Calculated properties

Bi$_3$NaS$_5$ (P$\bar{1}$) by r²SCAN+rVV10 => volume 26.0 Å³ per atom
V2W3O14 (P2/c) by r²SCAN+U => volume 13.7 Å³ per atom